Calculated properties

Si(100)-(2×1):H with one H on each dimer atom, etch step (*O)(*Si)(*SiH)SiH + HCl(g) → (*O)(*Si)SiHCl + *SiH2 (HCl breaking the Si-Si dimer bond; O inserted in one of its back bonds), 1.18 nm² cell; transition-state theory on RPBE//r2SCAN+rVV10 (remark: r2SCAN+rVV10 missed its lab check on barriers); log10 of the rate of crossing the barrier in s⁻¹ (from the gas at 1 Torr, per free site, 25 °C) -23.9; log10 of the rate of crossing the barrier in s⁻¹ (from the gas at 1 Torr, per free site, 250 °C) -12.2; log10 of the rate of crossing the barrier in s⁻¹ (from the gas at 1 Torr, per free site, 600 °C) -5.9